Simulation summary

At the rev-vdW-DF2 level, atomic N on the Si/Ti-terminated C54-TiSi2(131) surface (axes a < b < c, the most weakly bound atom of an adsorbed layer of 9.5 N atoms/nm² (7 per cell), with the others left on the surface, most stable site) (remark: the layer reconstructs the surface, and other reconstructions may be lower) shows a maximum host-atom displacement induced by all N atoms in the cell of 1.24 angstrom and an E_strain of the host lattice (whole cell, due to all N atoms) of 3.03 eV. According to rev-vdW-DF2, the transition state for diffusion of Cl into the Si-terminated tetragonal MoSi2(112) surface (1.2 Cl atoms/nm², between its most stable site up to 2.15 Å deep and that 2.15 to 4.3 Å deep) (remark: the saddle leads to a state with a displaced host atom) has a maximum relaxation distance of any host atom of 1.25 angstrom and an energy penalty for host lattice deformation of 5.00 eV.